With LDA (VWN), we obtain for a thin film exposing the (001) face of ScAu2 (around 13 angstroms thick, outermost gold swapped out for lithium) a theoretical Eg of 0.00 eV.
Calculations on Ge2Bi2Se5 in P-3m1 with LDA yield a theoretical Eg of 0.33 eV.
With HSE06@PBE, we obtain for Ge5S2Te3 in Cm a theoretical Eg of 0.72 eV.
Calculations on CsK3Br4 in Im-3m with HSE06@PBE yield a theoretical Eg of 4.89 eV.